Formula, Space group, Functional, Remark, Result
ScCoIn2, "Fm-3m, no. 225", r2SCAN, -, density 7.42 g/cc; ΔE vs. competing phases 233 meV atom⁻¹; E_coh 3.51 eV atom⁻¹; Fermi-level density of states 0.28 per eV per atom
PtTiSF6, "C222_1, no. 20", r2SCAN+U+rVV10, -, average volume per atom 13.5 Å3/atom
Ba2CaGe2, Pnma, r2SCAN, -, density 4.58 g/cc; E_coh 3.47 eV atom⁻¹
Sc4Si3, "P1, no. 1", r2SCAN, the magnetic order is undecided, net magnetic moment μ 0.00 μB/atom